First-principles data

monoclinic ordered Mn2Se2.5S0.5 (C2/m, monoclinic)
functional: DFT-r2SCAN
second-order elastic constant C44: 26.8 GPa
second-order elastic constant C55: 15.9 GPa
second-order elastic constant C66: 28.1 GPa
second-order elastic constant C15: -2.2 GPa
second-order elastic constant C25: -3.1 GPa
second-order elastic constant C35: -6.7 GPa

orthorhombic Rh-Pd-Sn compound RhPd3Sn2 (Pmc2_1, orthorhombic)
functional: DFT-r2SCAN
Fermi-level DOS projected onto Pd 4d orbitals (per eV per Pd atom): 0.14
Fermi-level DOS projected onto Rh 4d orbitals (per eV per Rh atom): 0.47
Fermi-level DOS projected onto Sn 5s orbitals (per eV per Sn atom): 0.028
Fermi-level DOS projected onto Sn 5p orbitals (per eV per Sn atom): 0.22

tetragonal Y-Ir-Zn-Sn compound Y2Ir4ZnSn3 (P-4m2, tetragonal)
functional: DFT-r2SCAN
tin 5s occupation number per atom: 1.3
occupied Sn 5s band centre relative to EF: -8.44 eV
tin 5p occupation number per atom: 2.9
occupied Sn 5p band centre relative to EF: -3.80 eV

BaAl2 (Fd-3m)
functional: DFT-r2SCAN
EFG Vzz (Ba): 0.00 ×10²¹ V/m²
EFG Vzz (Al): 0.93 ×10²¹ V/m²
asymmetry parameter of the electric field gradient at Al: 0.00
abs(CQ) for Al: 3.30 MHz
Al NQR frequency ν_NQR (highest line): 0.989 MHz

Na3AsSe4 (I-43m)
functional: r2SCAN+rVV10
CBM effective mass: 0.49 m_e

Ba3BiP (Pnma)
functional: r2SCAN+rVV10 shifted to the HSE06 gap
calculated excess of the optical onset over the energy gap: 0.21 eV
photon energy at which the direct absorption coefficient reaches 10 μm⁻¹: 2.06 eV
α at 589 nm (direct transitions only): 12 per μm
ideal solar cell efficiency for a 0.5 μm thick absorber with direct absorption only: 26.7 %

orthorhombic calcium silicon nitride (CaSiN2) (Cmce, orthorhombic)
functional: DFT-r2SCAN
CBM effective mass: 1.40 m_e

tetragonal SrNiRhAs2 (strontium nickel rhodium arsenide) (P4/nmm, tetragonal)
functional: DFT-r2SCAN
bulk modulus B: 111 GPa

monoclinic Fe2SbSe3 (Pm, monoclinic)
functional: DFT-r2SCAN
EFG Vzz (Sb): 22.7 ×10²¹ V/m²
asymmetry parameter of the electric field gradient at Sb: 0.62
abs(CQ) for Sb: 297 MHz
Sb NQR frequency ν_NQR (highest line): 83.9 MHz

tetragonal Ce4O4I3Br (P4mm, tetragonal)
functional: r2SCAN+rVV10
average Ce Bader charge: 2.04 e
average O Bader charge: -1.33 e
average I Bader charge: -0.69 e
average Br Bader charge: -0.75 e

orthorhombic ordered Ba0.5Sr0.5Ga (Amm2, orthorhombic)
functional: DFT-r2SCAN
barium 5p occupation number per atom: 6.0
occupied Ba 5p band centre relative to EF: -13.94 eV
gallium 4s occupation number per atom: 1.4
occupied Ga 4s band centre relative to EF: -5.80 eV
gallium 4p occupation number per atom: 2.8
occupied Ga 4p band centre relative to EF: -1.48 eV

trigonal CsSb(AsO4)2 (P-3, trigonal)
functional: DFT-r2SCAN
abs(CQ) for Sb: 12.3 MHz
Sb NQR frequency ν_NQR (highest line): 3.68 MHz
EFG Vzz (As): -13.0 ×10²¹ V/m²
asymmetry parameter of the electric field gradient at As: 0.00
abs(CQ) for As: 97.6 MHz
As NQR frequency ν_NQR (highest line): 48.8 MHz